First-principles data

an O vacancy near the interface of monoclinic HfO2(001) on amorphous SiO2, 0.6 Å into the amorphous SiO2 from interface 1, at a site bonded to 1 Hf + 1 Si
functional: TASK
remark: one site in one model; shallow levels aren't counted
most stable charge state for E$_F$ at the valence band maximum of monoclinic HfO$_2$: 2 e
most stable charge state with the Fermi level at the conduction-band minimum of monoclinic HfO$_2$: -1 e